Calculated properties

With r2SCAN, we obtain for BaHfSb2 in R-3m, rhombohedral a volumetric mass density of 7.182 g/cm³, an average nearest-neighbour interatomic distance of 3.086 angstrom, an a-axis lattice constant of 4.365 angstrom, a lattice parameter c of 23.51 angstrom and a mean distance between the antimony site and the 3 closest atoms of 2.964 angstrom.